amorphous InGaZnO4, O atom (bonded to 1 In and 2 Ga at 1.88 to 2.20 Å), defect-free, quenched sample 3; DFT (r2SCAN) (remark: such values missed their lab check; a learned potential made the glass); ¹⁷O quadrupole coupling constant (C_Q): 4.10 MHz; EFG tensor asymmetry: 0.57
SiO$_2$(101) (α-cristobalite, NH$_2$ coverage 4.9 nm⁻²), reaction aniline → NHPh* + H* (by N-H scission, opening one of the surface's Si-O bonds), 1.63 nm² surface unit cell; r²SCAN+rVV10 (remark: the slab has a lower form; the surface is metastable, as it has a lower form); Bader partial charge on the reacting O atom in the transition-state structure: -1.54 e; Bader partial charge on the reacting Si atom in the transition-state structure: 3.29 e; Bader partial charge on the reacting N atom in the transition-state structure: -1.45 e; Bader partial charge on the reacting H atom in the transition-state structure: 0.61 e
Ru in No. 194, randomly distributed N interstitials, c = 12.0/100 per lattice site; LDA on PBEsol geometries; electronic density of states at the Fermi energy, N(E$_F$): 0.88 states/(eV atom)
a free-standing (111) film of 4 cation layers cut from non-polar orthorhombic (Pbcn) HfO2, indexed on a 4.9 × 5.7 × 5.2 Å cell, bare; PBEsol on r²SCAN+rVV10 geometries (remark: not checked against measurements); parent bulk phase energy with the monoclinic (P21/c) bulk set to zero: 133.1 meV per cation